r2SCAN+rVV10 run on fluorinated w-ZnO(10-10) (11.9 F/nm²), etch step *ZnF2 + HF(g) → *ZnF2-F + H (on 1 O) (HF splitting its H-F bond), 1.34 nm² cell (remark: the surface is metastable, as it has a lower form) finished: Zn-F distance of the newly formed bond in the product = 1.90 Å